DFT results

We ran r2SCAN+U ΔSCF, scaled to measurement on Ga2BaSe4 [Cccm] and found that its estimated energy of the first Ce³⁺ 4f–5d absorption band is 2.93 eV.
We ran r2SCAN+U ΔSCF, scaled to measurement on GdB2O4F [P21/c] and found that its estimated energy of the first Ce³⁺ 4f–5d absorption band is 3.70 eV.